Calculated properties

crystal	system	theory	remark	log10 of the defect diffusivity in cm²/s, charge +1, 100 °C
interstitial H in amorphous InGaZnO4 of low density (4.75 g/cm³)	168-atom sample no. 1	HSE06 (relaxed in HSE06) + transition-state theory with r2SCAN prefactors	a learned potential made the glass; the activation energy is too high, to judge by measurements	-15.6